Simulation summary

DFT-PBEsol predicts that O_N in α-Li3N (1 of 8 replaced) has a substitution energy of -2.95 eV.

DFT (r2SCAN) predicts that Se_Ge (site 2 of 2) in Ag4CdGe2S7 (space group Cc, no. 9) (1 of 4 replaced) has a substitution energy of 2.71 eV.

PET-OMat-S (machine-learned potential) predicts that Cd substituting for Zn in VNi2Zn (space group P4/mmm) (1 in 8) has a substitution energy of 1.03 eV.

DFT-PBEsol predicts that La_Ca in Ca6IrSr2 (space group Fm-3m, no. 225) (1 of 24 replaced) has a substitution energy of -0.14 eV.

MS0 gives P_N (next to 2 In, 2 Sc and 2 Y) in In3N8Sc4Y (space group C2/m, no. 12) (1 of 16 replaced) (remark: doubtful: it includes the strain energy of another functional's geometry) a substitution energy of 2.90 eV.

SevenNet-l3i5 (machine-learned potential) predicts that Al_B in B27-BTi (1 of 16 replaced) has a substitution energy of 3.09 eV.

DFT (r2SCAN) predicts that Sb_Sn in CGeSiSn (space group Pmc21, no. 26) (1 of 8 replaced) has a substitution energy of 0.87 eV.

DFT-PBEsol predicts that I_S (next to 4 Cd) in CdHgSSe (space group P3m1, no. 156) (1 of 9 replaced) has a substitution energy of 0.60 eV.

hybrid DFT (HSE06) predicts that Zn_Cu in CuPd6Pt (space group P4/mmm, no. 123) (1 of 4 replaced) (remark: doubtful: it includes the strain energy of another functional's geometry) has a substitution energy of -1.50 eV.

hybrid DFT (HSE06) predicts that Zn substituting for Si in V3Si (space group C2) (1 in 8) (remark: doubtful: the cells may differ in a second way, such as a distortion that only some of them made, so their differences needn't come from the stated change) has a substitution energy of 2.69 eV.

hybrid DFT (HSE06) predicts that P substituting for Se in wurtzite MgSe (space group P63mc) (1 in 24) (remark: doubtful: it includes the strain energy of another functional's geometry) has a substitution energy of 3.22 eV.

hybrid DFT (HSE06) gives Hf_Zr (7-fold site) in CoSi3Zr3 (space group C2/m, no. 12) (1 of 18 replaced) a substitution energy of 0.29 eV.

DFT (r2SCAN) gives Sb_Te (next to 2 Cd and 2 Mg) in Cd2MgSTe2 (space group Cm, no. 8) (1 of 12 replaced) (remark: doubtful) a substitution energy of 2.18 eV.

hybrid DFT (HSE06) gives Au substituting for Sc in zircon-type ScVO4 (space group I41/amd) (1 in 6) a substitution energy of 12.09 eV.

DFT-PBEsol gives Pb_Sn (4-fold site) in Ca2GaRh4Sn3 (space group C222, no. 21) (1 of 9 replaced) a substitution energy of 1.02 eV.

DFT (r2SCAN) predicts that Ca_Sn in ilmenite CdO3Sn (space group R-3, no. 148) (1 of 8 replaced) has a substitution energy of 1.83 eV.